Simulation summary

SnHfO3 [Pm-3m]
functional: DFT-PBEsol
remark: doubtful
enthalpy of formation: -2.53 eV per atom